Q: What does LDA on r2SCAN+rVV10 geometries give for a substrate-free HfO2 film with a thickness of 8 cation layers, cut parallel to the (101) plane of the polar Pca21 crystal (spontaneous polarization along c, positive termination gains 1 F⁻ and negative termination gains 1 H⁺, both per 36 Å²) (remark: not checked against measurements; the bare film is only metastable)?
A: The energy of reaction of the pristine film with HF, per charge pair formed on its faces (negative if exothermic) is -3.951 eV.

Q: What does HSE06 on r2SCAN+rVV10 geometries give for a free-standing (100) film of 6 cation layers cut from non-polar orthorhombic (Pbcn) Hf0.5Zr0.5O2 (indexed on a 4.9 × 5.7 × 5.2 Å cell, Hf and Zr in alternate planes, with 1 × (O replaced by NH) on each face per 30 Å² cell) (remark: not checked against measurements; the bare film is only metastable; it may have no barrier to the lower form; only metastable)?
A: The surface functionalization energy per O replaced by NH (from the bare film, reactant NH3, byproduct H2O, negative if downhill) is 1.129 eV.